{"compound": "FeCoSi", "space_group": "Pnma", "system": "+2.4% biaxial strain in the (010) plane, other dimensions held", "method": "HISS", "calculated band gap [eV]": 0.00}
{"compound": "MnSnS4", "space_group": "P2/m, no. 10", "system": "alternating spin-up and spin-down (001) planes", "method": "BEEF-vdW", "calculated band gap [eV]": 0.22}